OH-terminated amorphous SiO2 (4.1 OH nm⁻²), RuO4 adsorbed on a full inhibitor layer of (dimethylamino)trimethylsilane (bound by SiMe3(NMe2) + H* → SiC3H9* + C2H7N; 2.8 per nm²), less one molecule per cell,, 1.45 nm² cell by transition-state theory on optB88-vdW//r2SCAN+rVV10 (remark: not checked against measurements; one patch of a glass that a learned potential made; the slab has a lower form; with estimated vibrations) => Arrhenius parameter Ea of molecular desorption at 250 °C 0.45 eV, base-10 logarithm of the rate constant for desorption of the intact molecule in s⁻¹ at 150 °C 10.0, base-10 logarithm of the rate constant for desorption of the intact molecule in s⁻¹ at 250 °C 11.0, base-10 logarithm of the rate constant for desorption of the intact molecule in s⁻¹ at 350 °C 11.7
β-Si3N4(0001) with 6.0 OH/nm² and 6.0 NH/nm², (1-ethyl-1,4-cyclohexadiene)(ethylbenzene)ruthenium adsorbed, 1.50 nm² cell by transition-state theory on rev-vdW-DF2//r2SCAN+rVV10 (remark: not checked against measurements; the slab has a lower form) => Arrhenius parameter Ea of molecular desorption at 250 °C 0.63 eV, base-10 logarithm of the rate constant for desorption of the intact molecule in s⁻¹ at 150 °C 10.8, base-10 logarithm of the rate constant for desorption of the intact molecule in s⁻¹ at 250 °C 12.3